{"compound": "intermetallic Ta4Au", "space_group": "#69", "system": "(010) biaxial strain, ε∥ = -3%, ε⊥ = 0", "method": "r2SCAN", "remark": "without LO-TO splitting", "top zone-centre optical mode [cm⁻¹]": 192}
{"compound": "intermetallic NbAuPd", "space_group": "#67", "method": "r2SCAN", "remark": "without LO-TO splitting", "top zone-centre optical mode [cm⁻¹]": 246}
{"compound": "InSbSSe2", "space_group": "#156", "system": "under +1.5% shear between [11-20] and [1-100]", "method": "LDA", "remark": "without LO-TO splitting", "top zone-centre optical mode [cm⁻¹]": 226}
{"compound": "intermetallic KSrBi", "space_group": "#216", "method": "LDA", "remark": "without LO-TO splitting", "top zone-centre optical mode [cm⁻¹]": 128}
{"compound": "Sn2PbSi", "space_group": "P3m1", "system": "on the lattice of Sn2GeSi", "method": "PET-OMat-S (machine-learned potential)", "remark": "without LO-TO splitting", "top zone-centre optical mode [cm⁻¹]": 461}
{"compound": "intermetallic Pd2InGa", "space_group": "#123", "method": "HISS", "remark": "without LO-TO splitting", "top zone-centre optical mode [cm⁻¹]": 175}
{"compound": "Ca2Zn2GeSn", "space_group": "#187", "system": "at the lattice parameters of Sr2Zn2GeSn", "method": "HSE06", "remark": "without LO-TO splitting", "top zone-centre optical mode [cm⁻¹]": 210}
{"compound": "RuPtNiSi3 (ruthenium platinum nickel silicide)", "space_group": "#160", "method": "r2SCAN", "remark": "without LO-TO splitting", "top zone-centre optical mode [cm⁻¹]": 403}